DFT results

We ran HSE06 on SnAg2BaSe3Te (P1) (biaxial ε∥ = -3%, (001) plane) and found that its calculated smallest direct gap is 1.140 eV, its median photon energy of the optical transitions is 5.285 eV, its strain energy per atom is 8.065 meV atom⁻¹ and its direction-averaged in-plane stress σip (positive for tension) is -1.426 GPa.
When sodium lanthanum titanate (P4/mmm) (biaxial ε∥ = +2%, (100) plane) is calculated with HSE03, the calculated smallest direct gap is 3.304 eV.